First-principles data

| Compound | Space group | System | Method | Remark | ¹⁷⁷Hf Fermi contact hyperfine interaction [MHz] | ¹⁷⁷Hf dipolar HFC A_dip (A∥ = A_iso + 2A_dip) [MHz] |
|---|---|---|---|---|---|---|
| monoclinic HfO2 | #14 | point defect Mo_i, charge +2, spin 1, about Ci symmetry, nucleus: Hf with 7 O at 2.05 to 2.30 Å and 1 Mo at 2.56 Å, 2.56 Å from the atom with the most spin, mean of 2 alike | HSE06 | hardly checked against measurements for such a metal; the ground state is unsure; the isotropic part lacks core polarization | -3.18 | -0.16 |